DFT results

r²SCAN predicts that Li₂NbVF₆ in R3 (+2.25% shear strain between [0001] and [11-20]) (remark: doubtful) has a calculated bandgap energy of 0.4 eV.